{"compound": "Ir adatom on Hf(0001)", "method": "DFT (PBEsol)", "distance to the nearest Hf atom (at its lowest site) [Å]": 2.50, "height above the clean surface's outermost atom (at its lowest site) [Å]": 1.77, "magnitude of its Hirshfeld spin moment (at its lowest site) [μB]": 0.00, "energy in the hcp hollow less that in the fcc hollow [eV]": 0.400}